First-principles data

## intermetallic La₂Zn in I4/mcm
DFT (r2SCAN) results
formation enthalpy: -0.18 eV per atom

## intermetallic YbRhIn₄ in Pmma
DFT (r2SCAN) results
formation enthalpy: -0.53 eV per atom